Cs3Ag3As2 [R-3m] was studied in GGA-PBEsol, where its formation energy equals -0.34 eV per atom.
ZnCd4SeTe4 [Imm2] was studied in DFT-LDA (remark: doubtful: it includes the strain energy of another functional's geometry), where its formation energy equals -0.37 eV per atom.
Within PBEsol+D3, CdPbP2 [I-42d] is found to have a formation energy of 0.07 eV per atom.
Within mBEEF, SrOBr [C2/m] (remark: doubtful: it includes the strain energy of another functional's geometry) is found to have a formation energy of -2.30 eV per atom.
Within DFT-LDA, LiAgTa2O6 [R3] is found to have a formation energy of -2.66 eV per atom.
Within r2SCAN+SOC, Cu2Ag [Cmcm] is found to have a formation energy of 0.11 eV per atom.
Cs2KPdCl5F [Cm] was studied in r2SCAN+SOC, where its formation energy equals -1.76 eV per atom.
KGaGeSe2S2 [C2] was studied in PET-OMAD-S+D3(BJ) (machine-learned potential), where its formation energy equals -0.71 eV per atom.
AlInPSb [Cm] was studied in r2SCAN meta-GGA, where its formation energy equals -0.37 eV per atom.
Within DFT-LDA, Y4AlGa3O12 [P-1] (remark: doubtful: it includes the strain energy of another functional's geometry) is found to have a formation energy of -3.23 eV per atom.
Within optB88-vdW, Y4CuIr3 [Im-3m] (remark: doubtful: it includes the strain energy of another functional's geometry) is found to have a formation energy of -0.76 eV per atom.
Within SCAN+rVV10, ZrNbAl2Ga2 [Imm2] is found to have a formation energy of -0.50 eV per atom.
CsBaAs [P4/nmm] was studied in PET-OMat-S+D3(BJ) (machine-learned potential), where its formation energy equals -0.73 eV per atom.
Within MACE-MPA-0 (machine-learned potential), K2H6GeO6 [R-3] is found to have a formation energy of -1.49 eV per atom.
Within mBEEF, NaLi2P [Fm-3m] is found to have a formation energy of -0.68 eV per atom.
Within PET-OMAD-S (machine-learned potential), Cs2MgPbS4 [I-42m] is found to have a formation energy of -0.91 eV per atom.